With r²SCAN, we obtain for an In atom (bonded to 4 O; to 5 O without the defect; 1.93 Å from the defect) at an O vacancy (charge 0; the missing O was bonded to 1 In, 1 Ga and 1 Zn; nearest metals Zn at 1.4 Å, Ga at 1.7 Å, In at 1.9 Å, Zn at 2.8 Å and Zn at 3.4 Å) in amorphous InGaZnO4 of low density (5.53 g/cm³) (remark: such values missed their lab check, which had only other elements; a learned potential made the glass) an indium-115 quadrupolar coupling C_Q of -147 MHz and a quadrupolar asymmetry of 0.77.